compound; space group; system; functional; computed band-gap energy [eV]
(11-20)-oriented BaRhCu₂ surface; R3m; 4.3 Å film; LDA; 0.0
YIrBi; P-62m; -; r2SCAN+SOC; 0.0
(110)-oriented TaNbWMo surface; P4mm; 4.5 Å film; LDA; 0.0
(110)-oriented Mg₃La₄Ge surface; P4/mmm; 5.6 Å film; r²SCAN; 0.0